According to HSE06 on r2SCAN+rVV10 geometries, wurtzite ZnO containing 16.7 at.% cadmium relative to total cations (stress-free, one quasi-random Zn40Cd8O48 cell, lowest unconstrained path found for polarization reversal in 48 formula units) has a theoretical E_gap (at the transition state) of 2.20 eV.
According to DD-RSH-CAM, the point defect Nb(C) in 4H-carborundum in P63mc (on the 2a site with 4 Si neighbours at a mean 1.89 Å) has a zero-phonon line (ZPL) for electron capture at q = +2 of 1.90 eV, a relaxation energy E_rel (electron capture, initial charge +2) of 0.28 eV, a mean phonon energy of the q → q − 1 electron-capture transition with q = +2 of 80 meV, a lower bound on the electron–phonon coupling strength (Huang–Rhys S) for electron capture at defect charge +2 of 3.5, a classical electron capture barrier for charge state +2 of 2.35 eV and a peak emission energy Eem for electron capture at charge +2 (if radiative) of 1.62 eV.
According to RPBE//r2SCAN+rVV10, a neutral Mg atom on Ga's site in clean GaN(000-1)-(2×2) surface with Ga adatoms (1.05 nm² cell) (remark: r2SCAN+rVV10 missed its lab check; may include the trapping of the dopant's carrier; the polar slab has an unscreened field) has a segregation energy from the sixth atomic layer to an adatom's place (negative if favourable) of -1.84 eV, a subsurface segregation energy from layer 6 to layer 2, negative if favored of -1.18 eV and an E(layer 4) − E(layer 6) of -0.10 eV.
At the r2SCAN+rVV10 level, layered hexagonal (held flat) AlN with Sc on 33.3% of the cation sites, with the dopants filling whole columns along c (stress-free, Al32Sc16N48 cell) (remark: not checked against measurements) shows a relative energy (wurtzite phase = 0) of 108.5 meV per formula unit.
At the PBE0-D3(BJ)/SMD//B3LYP-D4 with 12 explicit outer waters level, [Ti(OH)4(H2O)2](aq) + C6H6O2 ⇌ [Ti(C6H4O2)(OH)2(H2O)2](aq) + 2 H2O (ligand, in any protonation state: catecholate) (remark: not checked against measurements, and ωB97M-V/SMD's mean absolute error on binding constants is 1.8 log units) shows a decadic logarithm of Keq at 25 °C of 8.6.
According to DFT (r2SCAN), the point defect As(i) in zinc-blende ZnSe (remark: the guest may have taken a host atom's site) has a Q_Bader(As), q = +3 of 0.63 e.
At the RPBE ΔSCF on r2SCAN+rVV10 geometries level, a surface Ru atom (bonded to 9 Ru, and to C of the adsorbate; 0.1 Å above the adsorbate-free surface's top heavy atom) beside intact adsorbed CO2 on bare Ru(0001) (coverage 0.99 per nm²) shows a Ru 3d5/2 core-level binding energy relative to EF (calibrated against one experimental peak) of 279.72 eV and an EB(Ru 3d5/2) − EB(substrate Ru 3d5/2) of -0.27 eV.
According to PBEsol + non-self-consistent spin-orbit coupling on rescaled r2SCAN geometries, an unsupported (100) film with a thickness of 0.63 nm, made of wolfram in Im-3m (4 atomic layers, 300 K, current along [001]) (remark: not checked against measurements; functionals differ widely on its moments) has a width-normalized ballistic conductance at ΔEF = -0.2 eV of 5.65 G₀/nm, a width-normalized ballistic conductance at ΔEF = -0.1 eV of 6.04 G₀/nm, a width-normalized ballistic conductance at ΔEF = +0.1 eV of 7.10 G₀/nm and a width-normalized ballistic conductance at ΔEF = +0.2 eV of 6.90 G₀/nm.
According to r2SCAN+rVV10, the reaction BH3(g) → BH2* + H* (dissociative adsorption; BH2 goes to the Sn atom and H to the Ge atom) at the two atoms of one dimer (bare Ge and bare Sn) on otherwise H-terminated Ge(001)-(2×1) (2.56 nm² cell) has a bond distance of the new B-Sn bond in the product state of 2.22 Å and a bond distance of the new H-Ge bond in the product state of 1.55 Å.
According to harmonic transition-state theory on rev-vdW-DF2, bond scission in CCHCHCCHC* to give CHCCHCHC* and a carbon adatom on Rh(111) with a pre-existing oxygen adlayer of 6.0 atoms per nm² (1.01 nm² cell) (remark: this method missed its lab check on clean surfaces' barriers; the layer rearranges into a higher form than its reference, and a lower one may exist) has a log10 of the forward rate constant in s⁻¹ at 200 °C of -1.8, a log10 of the forward rate constant in s⁻¹ at 300 °C of 0.8, a log10 of the forward rate constant in s⁻¹ at 400 °C of 2.6 and a base-10 logarithm of the per-site reverse rate constant in s⁻¹ at 300 °C and unit coverages of 4.1.
At the LAK on r2SCAN geometries level, an O atom (bonded to 1 In and 2 Ga; 3.18 Å from the defect) at an O vacancy (charge 0; the missing O was bonded to 2 In and 1 Ga; nearest metals In at 1.5 Å, Ga at 1.7 Å, In at 2.5 Å, Zn at 3.2 Å and In at 3.5 Å) in amorphous InGaZnO4 of low density (5.53 g/cm³) (remark: such values missed their lab check; a learned potential made the glass) shows a ¹⁷O quadrupole coupling C_Q (eQV_zz/h) of 4.73 MHz.
At the detailed balance with unit sticking on r2SCAN+rVV10//rev-vdW-DF2 level, Al(N(CH3)2)2(Me-amd) adsorbed on Al-terminated RuAl(100) (Me-amd: N,N'-dimethylacetamidinate) (remark: the same calculation in rev-vdW-DF2 missed its lab check on binding energies) shows a log₁₀ of the desorption rate coefficient in s⁻¹ at 200 °C of -7.1, a log₁₀ of the desorption rate coefficient in s⁻¹ at 300 °C of -1.7 and a log₁₀ of the desorption rate coefficient in s⁻¹ at 400 °C of 2.1.
At the DFT (r2SCAN) level, an O atom (bonded to 1 In and 3 Zn; 2.78 Å from the defect) at an O vacancy holding two H (charge 0; as two H on metals; the missing O was bonded to 4 Zn; nearest metals Zn at 1.9 Å, Zn at 2.0 Å, Zn at 2.1 Å, Zn at 2.1 Å and Zn at 3.7 Å) in amorphous In-Ga-Zn-O (In:Ga:Zn = 1:1:4) (remark: such values missed their lab check; a learned potential made the glass; includes a lasting rearrangement of the glass) shows a ¹⁷O quadrupole coupling C_Q (eQV_zz/h) of -2.50 MHz and an electric field gradient asymmetry parameter of 0.61.
At the hybrid DFT (HSE06) level, the point defect Mo(i) in wurtzite aluminium nitride in P63mc (neutral) (remark: from a small supercell, whose images affect the defect strongly) shows a smallest eigenvalue of the on-site force-constant matrix of Mo of 29.4 eV/Å², an on-site IFC of Mo (intermediate axis) of 51.8 eV/Å² and an on-site IFC of Mo (stiffest axis) of 51.8 eV/Å².
At the r2SCAN+rVV10 level, brookite TiO2 with 2 substitutional Ga_Ti and 1 V_O in 16 formula units (lowest arrangement found, stress-free) (remark: this method missed its lab check; these methods wrongly put other TiO2 phases below rutile; the brookite cell's phonons weren't tested) shows an energy relative to rutile of -4.7 meV per formula unit.
According to CCSD(T)//ωB97X-D3(BJ), gaseous CrO2Me2 (name: dimethyldioxochromium) (remark: not checked against measurements; a large triples correction; spin-contaminated) has an IE_ad (rearranged cation structure) of 8.58 eV.
According to DD-r2SCAN, the point defect Zr(Zn) in zincite (zinc monoxide) (in its lowest form at each charge) (remark: not checked against measurements) has a relaxation volume for q = +2, EF at the VBM of 12.1 Å³, an Ω_rel for q = +2 with EF at the conduction-band minimum of 17.1 Å³, a dΔE_f/dε for (001) in-plane biaxial strain (positive in tension), q = +2, εF = 0 at the VBM of -204 meV/% and a formation energy change per unit tensile strain under [100] uniaxial stress, q = +2, EF at the valence band maximum of -56 meV/%.
At the B3LYP-D4/C-PCM level, the aqueous Si(OSiH3)2F-OSiH3 + NH3 reaction (Si–O cleavage, SiO2 cluster model) (3 further explicit waters, etchant at 1 mol/L, associative path) (remark: this method missed its lab check) shows a rise in G at 25 °C evaluated between the same two points as the ωB97M-V barrier of 91.4 kJ/mol.
According to B2GP-PLYP-D3(BJ)//ωB97X-D3(BJ), the reaction SiH2BrI(g) → SiH2Br(g) + I(g) (remark: not checked against measurements) has a bond dissociation energy D_0 of 3.10 eV.
According to r2SCAN with a full core hole, an O atom (neighbours In at 2.14 Å (which has 6 O), In at 2.20 Å (5 O), In at 2.23 Å (5 O), In at 2.31 Å (5 O)) in amorphous indium-gallium oxide (3:1 In:Ga) (defect-free, quenched sample 3, 1 eV broadening, energy scale calibrated to ZnO's measured peak) (remark: not checked against measurements; a learned potential made the glass) has an O K-edge σ_abs at peak 1 of 4 of 1.23 Mb, a maximum cross-section σ_max of O K-edge absorption peak 2 of 4 of 0.77 Mb, an absolute height of the 3rd of 4 oxygen K-edge absorption peaks of 0.55 Mb and a σ_peak (O K-edge, peak 4 of 4) of 0.32 Mb.
At the harmonic transition-state theory on r2SCAN+rVV10//rev-vdW-DF2 level, surface decomposition of SiH2Cl2* to SiH2Cl* + Cl* on the Si termination of NbSi2(10-12) (remark: the same calculation in rev-vdW-DF2 missed its lab check on barriers) shows a log10 of the forward rate constant in s⁻¹ at 200 °C of 10.5, a log10 of the forward rate constant in s⁻¹ at 300 °C of 10.8, a log10 of the forward rate constant in s⁻¹ at 400 °C of 11.1, a base-10 logarithm of the per-site reverse rate constant in s⁻¹ at 300 °C and unit coverages of 4.2 and a log₁₀ of the surface reaction probability per collision from the gas phase at 300 °C of 0.0.
According to r2SCAN-D4/SMD//B3LYP-D4 with no outer waters, the aqueous equilibrium [Co(H2O)6]²⁺ + N2H4 ⇌ [Co(N2H4)(H2O)5]²⁺ + H2O (ligand, in any protonation state: hydrazine) (remark: the same calculation in ωB97M-V/SMD missed its lab check; the method's mean absolute error on like measurements is 8.8 log units) has a lg K for complex formation at 25 °C of 5.5.
According to DFT-PBEsol, Cr5B3 in I4/mcm (r2SCAN structure) has a ρλ along the a axis at constant λ of 8.00 ×10⁻¹⁶ Ω m², a product of bulk resistivity and electron mean free path for current along c, with constant mean free path of 6.89 ×10⁻¹⁶ Ω m² and a ρλ product (constant mean free path, from the direction-averaged conductivity) of 7.59 ×10⁻¹⁶ Ω m².
At the DFT (LDA) level, polar orthorhombic (Pca21) Hf0.5Zr0.5O2 with Ce on 6.25% of the cation sites ((001) film at +2% biaxial strain, one quasi-random Hf15Zr15Ce2O64 cell, single domain, axis 1 the long one and 3 along the polarization as counted from fluorite) (remark: not checked against measurements) shows an elastic constant C44 of 85 GPa, an elastic constant C55 of 78 GPa and an elastic constant C66 of 109 GPa.
According to scalar-relativistic PBE0, an isolated pair of neutral V and Cr atoms (lowest electronic state found, spin-unrestricted) (remark: unlike r2SCAN's) has a Nα − Nβ at R = 0.35 Å of 1.
According to DFT (r2SCAN), an In atom (bonded to 6 O; 3.97 Å from the defect) at an O vacancy (charge 0; the missing O was bonded to 1 In, 1 Ga and 1 Zn; nearest metals Zn at 1.5 Å, Ga at 1.7 Å, In at 2.1 Å, Ga at 2.9 Å and Zn at 3.5 Å) in amorphous In-Ga-Zn-O (In:Ga:Zn = 2:1:1) (remark: not checked against measurements; a learned potential made the glass; with the core hole its sign may differ) has an In 1s XPS binding energy shift (initial-state approximation) referenced to the mean of all In sites in the defect-free film of 0.07 eV and a defect-induced initial-state shift in the In 1s binding energy of the same atom of -0.13 eV.
At the RPBE//rev-vdW-DF2 level, CH2C(CH2)NH2/β-Mo2N(001) (mixed Mo/N termination) (remark: the same calculation in rev-vdW-DF2 missed its lab check; the program warned about an electronic state) shows an energy of formation from CH4(g), NH3(g) and H2(g) of 3.01 eV.
At the RPBE on rescaled r2SCAN geometries level, a free-standing 0.24 nm thick (111) film of Al3Sc in Pm-3m (1 atomic layer, 300 K, current along [10-1]) (remark: not checked against measurements) shows a G_ball/W of 2.47 G₀/nm, a Sharvin conductance per unit area of 0.801 ×10¹⁵ S/m², a ballistic conductance per unit area normalised by its bulk value of 1.43 and a (σ/τ)/(σ/τ)_bulk at equal constant τ of 0.930.
At the r2SCAN+rVV10 level, ethanethiol adsorbed on a-SiO2 slab with 4.1 surface OH per nm² (1.45 nm² cell) (remark: not checked against measurements; one patch of a glass that a learned potential made; the slab has a lower form) shows an E_ads of the molecule (negative = bound) of -0.80 eV.
According to LDA on r2SCAN+rVV10 geometries, Al(Hf) substitutional point defect at the 180° domain wall with (100) wall plane in FE orthorhombic Pca2_1 Hf0.5Zr0.5O2 (with the tetragonal pattern kept and the polar layers in register, cations ordered in planes that alternate along c, charge -1, defect at (0, 0, 0) of the non-polar parent's cell, one defect per 51 Å² of wall) (remark: not checked against measurements; the two domains differ here, though by symmetry they shouldn't; the fixed cell favours places midway through a step; uncorrected for its images' field, which can attract the wall) has a defect–domain-wall binding energy (positive = attractive) of -0.019 eV.
According to LAK on r2SCAN geometries, a Zn atom (bonded to 4 O at 1.93 to 2.02 Å) in amorphous In-Ga-Zn-O (In:Ga:Zn = 4:2:3) (defect-free, quenched sample 3) (remark: such values missed their lab check; a learned potential made the glass) has a QCC C_Q for Zn-67 of 34.6 MHz.
According to r2SCAN ΔSCF, the point defect Os(Al) in alpha-aluminum(III) oxide in R-3c (charge -1, atom: O with 3 Al at 1.79 to 1.93 Å and 1 Os at 2.09 Å, 2.1 Å from the defect) (remark: such values missed their lab check) has an O 1s core-level shift relative to the perfect crystal of -0.88 eV, an O 1s initial-state CLS vs. defect-free bulk of -0.65 eV and a core-hole screening component of the oxygen 1s XPS chemical shift vs. the defect-free crystal of -0.23 eV.